DFT results

Rb6Mg5Br2Cl14 (I4mm) | evGW0 from r²SCAN | evGW0 direct band gap: 7.98 eV
PrC16Br2 (Imma) | r²SCAN+rVV10 | volume: 14.9 Å³ per atom
Cs5AgP2 (P63/mmc) | r²SCAN+rVV10 | theoretical VBM–CBM gap: 0.41 eV
Ti22N29 (C2/m) | r2SCAN meta-GGA | shear modulus of elasticity: 144 GPa | tensile modulus: 358 GPa